[optB88-vdW] BiFeO3 in P4mm, +3% uniaxial strain along [100]: magnetization M = 0.00 Bohr magnetons per atom [lab value: BiFeO3 (perovskite): saturation moment per atom 0.01 μB (in a saturating field, 5 K, weak ferromagnetism of canted antiferromagnet, epitaxial film, SQUID magnetometry)]
[PET-MAD-S 1.6 (machine-learned potential)] tetragonal MgAl2GeN4 in I-42m, tetragonal: C44 = 174.6 GPa, ν_H = 0.241, polycrystalline P-wave velocity = 9.312 km s⁻¹, speed of sound (shear waves, polycrystal) = 5.442 km s⁻¹, θ_D from the mean sound velocity = 806.4 K
[WC] orthorhombic PbSn2ZnTe4 in Pmm2, orthorhombic: reflectivity R(λ = 589 nm) = 66.67 %, refractive index n (λ = 589 nm) = 4.096, absorption index k at 589 nm = 4.815, refractive index n (λ = 193 nm) = 1.232, absorption index k at 193 nm = 2.004
[PET-OMat-S (machine-learned potential)] ZrNi2In3 in P6/mmm: bulk modulus B_0 = 109 GPa
[LDA+U] rhombohedral cesium hexafluorouranate(V) in R-3, rhombohedral: maximum atom-resolved spin moment = 0.840 μB
[sX-LDA] orthorhombic AuGaSe2 in Ibam, orthorhombic: calculated energy band gap = 1.37 eV
[MS1] rhombohedral Pb2Mg5S4Se3 in R3m, rhombohedral: harmonic mean of the directional hole effective masses = 1.994 m0
[r2SCAN0+SOC] hexagonal RbZnP in P-6m2, hexagonal: calculated minimum direct band gap = 2.289 eV
[MACE-MPA-0 (machine-learned potential)] trigonal Sn2Ge3C in P3m1, trigonal: C44 = 21.30 GPa, ν_H = 0.336, H_V (empirical estimate) = 3.450 GPa, polycrystalline P-wave velocity = 4.023 km s⁻¹, speed of sound (shear waves, polycrystal) = 2.002 km s⁻¹, θ_D from the mean sound velocity = 236.2 K
[PET-MAD-S 1.6 (machine-learned potential)] orthorhombic Ga4BPAs4 in Imm2, orthorhombic: VRH shear modulus G = 53.51 GPa, polycrystalline Young's modulus (Hill) = 130.1 GPa, ν_H = 0.215, H_V (empirical estimate) = 8.080 GPa, polycrystalline P-wave velocity = 5.382 km s⁻¹, speed of sound (shear waves, polycrystal) = 3.241 km s⁻¹
[MACE-MPA-0 (machine-learned potential)] tetragonal GdMnRuGe2 in I-4m2, tetragonal (remark: not the ground state): lowest zone-centre optic mode frequency (negative when imaginary) = 92.80 1/cm
[DFT-PBEsol] rhombohedral Ti2Te3 in R-3, rhombohedral: formation energy per atom = -0.77 eV/atom